Calculations on a Hg atom occupying a Zn lattice site (8-fold site) in tetragonal Co1 Sc5 Zn4 (space group P4/mmm) (1 in 16) with SOGGA yield a density of states within about 0.4 eV of the Fermi level of 0.778 states/eV per atom, a spin polarisation near the Fermi level of 0.77 % and a largest spin moment on one atom of 0.777 μB. With HISS, we obtain for the (100) surface of tetragonal Al1 Ga1 In2 Te4 (space group I-42m) (8.3 Å film) an electron affinity of 4.9 eV. With HSE12, we obtain for a (110) film of V4WRu (about 8 Å thick, with Fe for the outermost Ru) a density of states within about 0.2 eV of the Fermi level of 0.502 states/eV per atom. With PBEsol, we obtain for the (10-10) surface of hexagonal Cu1 Hf1 Zn1 (space group P-62m) (5.8 Å film) a computed band gap of 0.0 eV. Calculations on rhombohedral Cr1 In1 O2 (space group R-3m) with r2SCAN yield a lattice constant a of 3.000 Å and a lattice constant c of 19.50 Å. Calculations on monoclinic ordered GaSe0.25S0.75 (space group C2/m) with r2SCAN+D3(BJ)-ATM yield a computed band gap of 1.9 eV. Calculations on the (100) surface of orthorhombic Ba1 Ni1 O5 Y2 (space group Immm) (3.7 Å film) with HSE06 (remark: not the ground state) yield an electron affinity of 1.5 eV. Calculations on a neutral missing Hf atom (12-fold site) in monoclinic Fe1 Hf6 Ni1 (space group C2/m) (32-atom cell, from the pure elements) with r2SCAN yield a formation energy of 2.8 eV. With HSE06, we obtain for the (11-20) surface of hexagonal Ba1 Li1 P1 (space group P6_3/mmc) (6.7 Å film) a computed smallest direct gap of 0.885 eV. Calculations on a (001) film of Al2 Ni1 Sc1 (about 13 Å thick, with Sn for the outermost Al) with HSE06 yield a work function of 4.6 eV. Calculations on the (110) surface of Ca5S4Se (space group C2/m) (7.6 Å film) with r2SCAN yield a computed band gap of 2.6 eV. With MACE-MPA-0 (machine-learned potential), we obtain for Ca3Ni2Sn4 (space group C2/m) (remark: without LO-TO splitting) a highest zone-center phonon of 190 cm⁻¹. Calculations on a Cd atom occupying an In lattice site (8-fold site) in rhombohedral In4 Y3 (space group R-3) (1 in 16) with PET-OMAD-S (machine-learned potential) yield a substitution energy of 0.3 eV. Calculations on orthorhombic O5 Ru1 W1 (space group Pmma) with PBEsol+DMFT yield a largest lasting moment of a d shell in the paramagnet of 0.148 μB and a largest instantaneous moment of a d shell of 1.502 μB. Calculations on a neutral missing S atom (next to 3 Mo and 1 Y) in Chevrel-phase YMo6S8 (space group R-3) (30-atom cell) with HSE06 yield a density of states within about 0.4 eV of the Fermi level of 0.214 states/eV per atom. With SOGGA, we obtain for tetragonal In3 Pt12 Zr1 (space group P4/mmm) a density of states within about 0.4 eV of the Fermi level of 0.565 states/eV per atom. With r2SCAN, we obtain for the (110) surface of tetragonal In1 Ir1 O4 (space group I4_1md) (7.0 Å film) a work function of 6.2 eV. With r2SCAN, we obtain for the (11-20) surface of rhombohedral Au3 Cu1 (space group R-3m) (5.7 Å film) (remark: doubtful) a density of states within about 0.2 eV of the Fermi level of 0.274 states/eV per atom. Calculations on a Sb atom occupying a Te lattice site (site 2 of 2) in monoclinic ordered GeSe0.25Te0.75 (space group Cm) (1 in 9) with PBEsol yield a substitution energy of 0.6 eV. Calculations on orthorhombic Ag1 Au1 Ba2 Mg4 Si2 (space group Amm2) with PET-MAD-S 1.6 (machine-learned potential) yield a bulk modulus of 45 GPa. With PBEsol, we obtain for an Y atom occupying a Nb lattice site in ζ-niobia (8.33% Y) a net spin moment of the cell of 1.942 μB and a largest spin moment on one atom of 0.613 μB. Calculations on Ga substituting for Au in Zr2AuAl2 (space group C2/m) (1 in 6) with r2SCAN+D3(BJ)-ATM yield a density of states within about 0.4 eV of the Fermi level of 0.541 states/eV per atom. With PBEsol, we obtain for trigonal Ba1 P2 Pd2 Sr1 (space group P-3m1) (remark: without LO-TO splitting) a highest zone-center phonon of 298 cm⁻¹. Calculations on the (010) surface of Sr2PdAg (space group P21/m) (9.2 Å film) with HSE06 yield a computed band gap of 0.0 eV.